Formula & Functional & Remark & Common logarithm of the rate constant of the forward reaction in s⁻¹ per site, at 200 °C and unit coverages & Common logarithm of the rate constant of the forward reaction in s⁻¹ per site, at 300 °C and unit coverages & Common logarithm of the rate constant of the forward reaction in s⁻¹ per site, at 400 °C and unit coverages & lg(k$_{rev}$/s⁻¹) at 300 °C, site-normalised, unit coverages \\
\hline
adsorbate reaction SiF* + H* ⟶ HF* + Si* on the (110) surface of molybdenum & harmonic transition-state theory on rev-vdW-DF2 & this method missed its lab check on barriers & -12.8 & -8.2 & -4.9 & 7.5 \\
surface reaction CCHCCHCH(C)O(ads) + O(ads) → CCHCCCH(C)O(ads) + OH(ads) on Ru(10$\bar{1}$5) & harmonic transition-state theory on r2SCAN+rVV10//rev-vdW-DF2 & the same calculation in rev-vdW-DF2 missed its lab check on barriers & -5.3 & -2.0 & 0.4 & 0.1 \\